Calculated properties

At the PBEsol on r2SCAN geometries level, La on Mo's site (0.6 Å outside the electrode's outer plane; nearest its centre are La at 0.0 Å, O at 2.3 Å and O at 2.4 Å) in a stack of amorphous Al<sub>2</sub>O<sub>3</sub> capacitor with Mo(110) electrodes and 6.2 excess O atoms per nm² (remark: atoms' shifts narrowly missed their lab check; one small model of the interface; the stack has a lower, rebuilt form) shows a defect-induced initial-state Mo 3d core-level shift for one atom 3.1 Å from the defect center of -0.15 eV, a defect-induced initial-state Al 2p core-level shift for one atom 3.2 Å from the defect center of 0.02 eV, an average initial-state Mo 3d BE shift due to the defect for 2 atoms 3.2 Å from its center of -0.07 eV, a defect-induced initial-state O 1s core-level shift for one atom 3.3 Å from the defect center of 0.06 eV, a defect-induced initial-state Mo 3d core-level shift for one atom 3.3 Å from the defect center of -0.06 eV and a defect-induced initial-state Al 2p core-level shift for one atom 3.4 Å from the defect center of 0.01 eV.